* AbA BaB-stacked van der Waals heterostructure of monolayer WSSe (S-W-Se, S side down) on monolayer MoSe2, sites lettered from the bottom, anions in capitals, strained to a common lattice: r2SCAN+rVV10 (remark: not checked against measurements) van der Waals gap (distance between facing atomic planes) 3.192 Å, electrostatic potential of the top vacuum region relative to the bottom one 671.8 mV, wavenumber of the rigid-layer shear mode 16.2 cm⁻¹, wavenumber of the rigid-layer breathing mode 29.1 cm⁻¹, interlayer electron transfer (bottom to top) 1.15 ×10¹² cm⁻²
* AlMe3 adsorbed on chlorinated rutile TiO2(110), with 2.6 terminal Cl and 2.6 bridging Cl per nm², coverage 0.87 per nm², intact: r2SCAN+rVV10 (remark: not checked against measurements; depends on the slab's thickness; counts from the monomer, though the vapour can be largely dimers; at best metastable, as a reacted form is lower in r2SCAN+rVV10) ΔE_ads (negative means binding) -1.18 eV
* capacitor stack at 0 V (film: wurtzite Al0.67Sc0.33N (0001), both electrodes: Zr-terminated ZrB2 (0001)), 8 cation planes thick, ordered alloy with zigzag chains of the rarer cation, AlB2-type ZrB2 strained to fit the film, abrupt single-domain model, planes counted from the interface that the polarization points away from: r2SCAN+rVV10 (remark: not checked against measurements) mean cation Bader charge q_Bader in cation plane 7 2.22 e, mean cation Bader charge q_Bader in cation plane 8 1.48 e
* an isolated pair of neutral H and N atoms, lowest electronic state found, the interaction energy over the bare nuclei's repulsion: scalar-relativistic r2SCAN (remark: not checked against measurements) V(r)/[Z₁Z₂e²/(4πε₀r)] at a separation of 0.05 Å 0.764, V(r)/[Z₁Z₂e²/(4πε₀r)] at a separation of 0.07 Å 0.695, V(r)/[Z₁Z₂e²/(4πε₀r)] at a separation of 0.1 Å 0.611, V(r)/[Z₁Z₂e²/(4πε₀r)] at a separation of 0.125 Å 0.555, V(r)/[Z₁Z₂e²/(4πε₀r)] at a separation of 0.15 Å 0.506, V(r)/[Z₁Z₂e²/(4πε₀r)] at a separation of 0.2 Å 0.422
* gaseous MoCp⁺, triplet, cation of: (cyclopentadienyl)molybdenum: ωB97M-V//ωB97X-D3(BJ) electronic energy of the quintet relative to the triplet 0.21 eV
* MeCHO adsorbed on amorphous SiO2 with 4.1 Si-CH3 per nm², coverage 0.69 per nm², intact: r2SCAN+rVV10 (remark: one small patch, and a learned potential made the glass; at best metastable, as a reacted form is lower in r2SCAN+rVV10) net charge of the adsorbed species by Bader partitioning 0.00 e, adsorption-induced vacuum level shift 0.13 eV
* charge-compensated Al/Ce co-doped polar orthorhombic HfO2 (Pca2_1) with Al on 12.5% and Ce on 6.25% of cation sites and vacancies on 3.12% of O sites, stress-free, one quasi-random Hf26Al4Ce2O62 cell: DFT-r2SCAN (remark: not checked against measurements; the cell is held, and may deform if free) mean electronic dielectric constant 4.68
* a-HfO2 with an OH site density of 6.7 sites/nm², reaction O-H* + HfCp2Me2 → O-Hf(C5H5)Me2* + CpH (HfCp2Me2 = bis(cyclopentadienyl)dimethylhafnium) at a full inhibitor layer of butanethiol (bound by BuSH + OH* → C4H9S* + H2O; 3.3 per nm²), less one molecule per cell,, 1.19 nm² cell: r2SCAN+rVV10 (remark: not checked against measurements; one patch of a glass that a learned potential made) apparent activation energy relative to the separated reactants 0.36 eV, activation energy Ea referenced to the adsorbed state 1.17 eV, shift of the transition-state energy by the inhibitor, inhibited less uninhibited surface, each at its best site 0.39 eV, reaction energy to the adsorbed products, relative to the separated reactants -0.70 eV, ΔEr for non-interacting reactants going to non-interacting products -0.31 eV
* indium gallium oxide (amorphous, 2 In per 1 Ga), O atom (bonded to 2 In and 1 Ga; 3.58 Å from the defect) at interstitial H (charge -1; as a hydroxyl; nearest metals Ga at 2.4 Å, In at 2.4 Å, Ga at 2.4 Å, In at 2.7 Å and Ga at 2.7 Å): HSE06 on r2SCAN geometries (remark: such values missed their lab check; a learned potential made the glass; the structure isn't a minimum in HSE06; metals trap two of the electrons, and in HSE06 such forms are almost never as stable as charge +1) ¹⁷O QCC (C_Q) 4.47 MHz
* the gas-phase ion-pair formation e⁻ + Cu(thd) → Cu⁺ + thd⁻ + e⁻, thd: 2,2,6,6-tetramethyl-3,5-heptanedionato: ωB97M-V//ωB97X-D3(BJ) (remark: not checked against measurements) Eth (thermochemical, 0 K) 8.35 eV
* zinc-blende GeSi (F-43m), Ca on Si's site, ordered model, neutral, Ca relaxed off the site, 1e20 defects/cm³: HSE06 (partly with r2SCAN force constants) + T-matrix and Boltzmann transport (remark: the same calculation in r2SCAN missed its lab check; rough, as its electronic state depends on the k-points; the real, disordered material conducts heat much less well; rough, as it relaxed to another structure than r2SCAN's; that move may be an artifact of one k-point; rough, as its distortion may be an artifact of one k-point) defect contribution to the mean phonon scattering rate at 0.5 THz 0.25 ns⁻¹, defect contribution to the mean phonon scattering rate at 1 THz 5.8 ns⁻¹, defect contribution to the mean phonon scattering rate at 1.5 THz 120 ns⁻¹, defect contribution to the mean phonon scattering rate at 2 THz 220 ns⁻¹, defect contribution to the mean phonon scattering rate at 3 THz 170 ns⁻¹, defect contribution to the mean phonon scattering rate at 4 THz 130 ns⁻¹
* single Ru adatom on W(110) with Sb in a quarter of its top layer: transition-state theory on RPBE with r2SCAN+rVV10's prefactor (remark: not checked against measurements; the adatom is metastable, as it's lower once it enters or rearranges the surface; the adatom is partly embedded, or the surface buckles under it; the added element's arrangement is assumed; the prefactor is assumed, and may be tenfold off; only a scale, as the barrier is under 3 kT) single-path rate of place exchange between adatom and surface atom at 250 °C 1.6e+11 s⁻¹, single-path rate of place exchange between adatom and surface atom at 400 °C 2.8e+11 s⁻¹
* H-transfer step from adsorbed CH2NH to the Ru(0001) surface, CH2NH* → CHNH* + H*: harmonic transition-state theory on rev-vdW-DF2 (remark: this method missed its lab check on barriers) base-10 logarithm of the forward reaction rate constant in s⁻¹ at 200 °C 12.8, base-10 logarithm of the forward reaction rate constant in s⁻¹ at 300 °C 12.9, base-10 logarithm of the forward reaction rate constant in s⁻¹ at 400 °C 13.0, base-10 logarithm of the per-site reverse rate constant in s⁻¹ at 300 °C and unit coverages 7.7, log10 of the reactive sticking coefficient at 300 °C 0.0
* wurtzite GaN co-doped with Be (16.7% of cation sites) and Sn (16.7% of cation sites), stress-free, one quasi-random Ga32Be8Sn8N48 cell: DFT-PBEsol (remark: not checked against measurements) a 3.179 Å, unit-cell dimension along the c axis 5.165 Å
* WCl6 adsorbed on bare Mo(110), coverage 0.89 per nm², reacted: split into WCl2 (on Mo) and 4 × Cl (on Mo), 4 W-Cl bonds opened: rev-vdW-DF2 (remark: the same calculation in r2SCAN+rVV10 missed its lab check; other products may be lower) reactive adsorption energy relative to the gas-phase molecule (negative = exothermic) -9.10 eV
* ZrCuGa (P63/mmc), r2SCAN structure: LAK + Boltzmann transport with a constant mean free path (remark: not checked against measurements; the lattice has imaginary phonons at 295 K in one or more functionals) three-axis average of the transverse orbital MR at a field-mean free path product of 100 T nm 1.8 %, three-axis average of the transverse orbital MR at a field-mean free path product of 1000 T nm 37 %, longitudinal orbital MR (three-axis average, field × mean free path = 100 T nm) 1.1 %, longitudinal orbital MR (three-axis average, field × mean free path = 1000 T nm) 18 %
* bare Cu(111), reaction [C6H13S]* + HfCl4 → Cl* + [C6H13S]HfCl3 at a full inhibitor layer of hexanethiol (bound by HexSH → C6H13S* + ½ H2; 6.1 per nm²), 1.48 nm² cell, gas at 10 Pa: transition-state theory on r2SCAN+rVV10 (remark: not checked against measurements; from a constrained structure, not a true saddle; with estimated vibrations) log10 A (s⁻¹), reaction from the adsorbed state, 250 °C 12.7, log10 of the rate constant from the adsorbed state in s⁻¹ at 250 °C -18.7
* the gas-phase dissociative ionization e⁻ + LaH(NHMe)2 → LaH(NHMe) + NHMe⁺ (rearranged) + 2 e⁻: ωB97M-V//ωB97X-D3(BJ) (remark: not checked against measurements) Eth (thermochemical, 0 K) 9.79 eV
* pre-reaction complex of the gas-phase insertion WCl5 + SiCl2 → W(SiCl3)Cl4, doublet: PW6B95-D3(BJ)//ωB97X-D3(BJ) (remark: not checked against measurements; strong spin-orbit coupling is left out) enthalpy at 298 K with respect to the infinitely separated reactants -63.6 kJ/mol
* amorphous InGaZnO4 of low density (4.75 g/cm³), Zn atom (bonded to 4 O; 3.26 Å from the defect) at an O vacancy (charge 0; the missing O was bonded to 2 In, 1 Ga and 1 Zn; nearest metals Ga at 2.0 Å, Zn at 2.5 Å, In at 2.6 Å, In at 2.9 Å and Zn at 3.3 Å): LAK on r2SCAN geometries (remark: such values missed their lab check; a learned potential made the glass) ⁶⁷Zn quadrupole coupling constant (C_Q) 22.1 MHz
* V_O defect in amorphous In-Ga-Zn oxide, In/Ga/Zn = 2/3/1: HISS (remark: a learned potential made the glass; not checked against measurements) σ over samples of E(+2/0), each charge state at its most stable site 0.11 eV
* hafnium monocarbide (HfC) (Fm-3m), 1/6[-1-12](111) slip: DFT-r2SCAN (remark: not checked against measurements; the energy rises all the way to the end) γus (normal relaxation only) 2934 mJ/m², fraction of the full slip at which the generalized stacking fault energy peaks, relaxed only along the normal 1
* perovskite CaTiO3 with 1 Al for Ti and 1 F for O in 8 formula units, lowest arrangement found, stress-free, space group P1, pseudocubic axes a ≤ b ≤ c: DFT (LDA) (remark: the same calculation in PBEsol on the r2SCAN+rVV10 structure missed its lab check) electronic dielectric constant along a 5.78, clamped-ion permittivity along the b axis 5.83, high-frequency dielectric constant along c 5.71
* Si dangling bond (backed by three O) with added H near the interface of nitrided SiO2 on Si0.75Ge0.25(110) strained to Si, 6.1 Å into the amorphous SiO2 from interface 1: DFT-HSE06 (remark: one site in one model; a lower structure may be missing; this method missed its lab check) binding energy Eb referenced to an isolated H atom, positive for a bound state, with the defect charge unchanged at 0 4.21 eV, E_bind(H) (relative to the isolated atom, εF at the VBM of Si0.75Ge0.25, positive if exothermic) 4.12 eV, H binding energy relative to the gas-phase atom (positive when bound, EF midway between the VBM and CBM of Si0.75Ge0.25) 4.21 eV, hydrogen binding energy referenced to the isolated atom in the n-type limit (Fermi energy at the CBM of Si0.75Ge0.25, positive if favorable) 4.21 eV